First-principles data

RPBE gives C diffusion along the Σ17 (410)[001] symmetric tilt grain boundary in fcc Ag (remark: the same calculation in r2SCAN missed its lab check) an energy of the substitutional C above the most stable state of C there of 0.58 eV and an energy of the interstitial C above the most stable state of C there of 0.00 eV.
RPBE gives C diffusion along the coincidence interface of Ru(0001) with Si-terminated 3C-SiC(111) (matched at 4:3 surface cells, rotated by 30°, SiC strained by 1.4% and 1.4%) (remark: the same calculation in r2SCAN missed its lab check; an idealized interface) an energy of the substitutional C above the most stable state of C there of 1.22 eV and an energy of the interstitial C above the most stable state of C there of 0.00 eV.